First-principles data

When Ca substituting for Mg (site 1 of 2) in Mg3HfZr12 (P4/mmm) (1 in 6) is calculated with r²SCAN, the ΔE_sub is 1.71 eV.
When P substituting for Te (site 1 of 2) in Sc6As2Te3Se (P-1) (1 in 9) is calculated with LDA (remark: doubtful: it includes the strain energy of another functional's geometry), the ΔE_sub is -0.56 eV.
When a Fe_Pd center in Pd2NiTe4 (C2/m) (on 1 of 8 sublattice sites) is calculated with MACE-MPA-0 (machine-learned potential), the ΔE_sub is 0.87 eV.
We ran r²SCAN on a Ge_In center (site 1 of 3) in Pt3In2 (P6_3/mmc) (on 1 of 16 sublattice sites) and found that its ΔE_sub is 0.60 eV.
We ran r²SCAN+rVV10 on Bi substituting for As in TaAs (I41md) (1 in 18) and found that its ΔE_sub is 3.10 eV.
We ran OFR2 on a N_C center in ordered Nb2CSi0.5Ge0.5 (P-6m2) (on 1 of 8 sublattice sites) (remark: doubtful: it includes the strain energy of another functional's geometry) and found that its ΔE_sub is -0.85 eV.
When a C_Ge center (site 3 of 5) in SnGe5Si8 (Imm2) (on 1 of 10 sublattice sites) is calculated with PET-MAD-S 1.6 (machine-learned potential), the ΔE_sub is 1.84 eV.
When Br substituting for Te (site 4 of 4) in HgZn3Te4 (R3m) (1 in 16) is calculated with HSE06, the ΔE_sub is 1.09 eV.